Computed values

With MACE-MPA-0 (machine-learned potential), we obtain for a (10-10)-oriented UCoSn surface [P-62m, hexagonal] (thickness t = 6.0 Å) a specific surface energy of 1.49 J/m^2.

With DFT (PBEsol), we obtain for a (110)-oriented Ge3Te4 surface [C2/m, monoclinic] (thickness t = 11.4 Å) a specific surface energy of 0.30 J/m^2.